{"compound": "rhombohedral BaCuZn2", "space_group": "R-3m, #166", "method": "DFT (r2SCAN)", "density of states within about 0.4 eV of the Fermi level [states/eV per atom]": 0.604}
{"compound": "tetragonal CaAg5F8", "space_group": "I-4, #82", "system": "Au atom occupying an Ag lattice site (Au_Ag) (4-fold site), 1 in every 10 substituted", "method": "DFT (PBEsol)", "density of states within about 0.4 eV of the Fermi level [states/eV per atom]": 0.233}
{"compound": "trigonal Ba3Zr2TaO9", "space_group": "P-3m1, #164", "system": "Cl atom occupying an O lattice site (Cl_O) (next to 2 Zr), 1 in every 18 substituted", "method": "DFT (PBEsol)", "density of states within about 0.4 eV of the Fermi level [states/eV per atom]": 0.211}
{"compound": "Sc2ZrAl6", "space_group": "P6/mmm", "method": "DFT (LDA)", "density of states within about 0.4 eV of the Fermi level [states/eV per atom]": 0.383}